Simulation summary

tetragonal MgWRh2 (P4/mmm, no. 123), (100) in-plane biaxial strain of +1.5% by TASK => average DOS within approximately ±0.2 eV of the Fermi level 0.584 states/eV per atom, average vF 5.561 10⁵ m/s
rhombohedral ordered Ba0.8Sr0.2Te (R-3m, no. 166) by DFT (r2SCAN) => average electron effective mass 0.39 m₀
La3As2S (Immm) by DFT-PBEsol => formation energy -1.80 eV per atom
tetragonal Ti2FeH2 (I4/mmm, no. 139) by DFT-PBEsol (remark: without LO-TO splitting) => highest phonon wavenumber at q = 0 (without LO–TO splitting) 1308 cm⁻¹